First-principles data

Sn2GeSi5 in Cm, neutral Si-on-Sn antisite (site 2 of 4), 48-atom cell, from the pure elements by AM05 (remark: doubtful: it includes the strain energy of another functional's geometry) -> defect formation enthalpy ΔH_f -0.51 eV
TaAsO5 in Pnma, neutral O vacancy (site 4 of 4), 28-atom cell, from the pure elements by SevenNet-0 (machine-learned potential) -> defect formation enthalpy ΔH_f 2.00 eV
cubic CsRbSnCl6 in F-43m, V_Rb (q = 0) defect, relative to the pure elements, supercell of 36 atoms by DFT-LDA (remark: doubtful) -> defect formation enthalpy ΔH_f 5.89 eV
rhombohedral NaLiNb2O6 in R3, Na_Li (q = 0) defect, relative to the pure elements, supercell of 40 atoms by r2SCAN meta-GGA -> defect formation enthalpy ΔH_f 0.30 eV
rhombohedral InGaO3 in R3c, Ga_In (q = 0) defect, relative to the pure elements, supercell of 40 atoms by DFT (PBEsol) -> defect formation enthalpy ΔH_f -0.51 eV
tetragonal ZnO in P42/mnm, V_O (q = 0) defect, in the zinc-rich limit, using a cell of 32 atoms by DFT (PBE) -> defect formation enthalpy ΔH_f 0.88 eV
hexagonal Hg in P6/mmm, V_Hg (q = 0) defect (11-fold site), relative to the pure elements, supercell of 27 atoms by MACE-MPA-0 (machine-learned potential) -> defect formation enthalpy ΔH_f 0.02 eV
trigonal Al3PAsSb in P3m1, V_Al (q = 0) defect (next to 3 As and 1 Sb), relative to the pure elements, supercell of 24 atoms by DFT (PBE) (remark: doubtful: it includes the strain energy of another functional's geometry) -> defect formation enthalpy ΔH_f 2.78 eV